First-principles data

a-InGaZnO4 cooled at a rate of 3 × 10¹² K/s, O atom (bonded to 1 In and 2 Ga; 3.15 Å from the defect) at an O vacancy holding one H (charge +1; as H on metal; the missing O was bonded to 2 Ga and 1 Zn; nearest metals Ga at 1.7 Å, Zn at 1.8 Å, Ga at 2.1 Å, Zn at 3.6 Å and In at 3.6 Å) | LAK on r²SCAN geometries (remark: such values missed their lab check; a learned potential made the glass; includes a lasting rearrangement of the glass) | ¹⁷O quadrupolar coupling constant C_Q: 4.50 MHz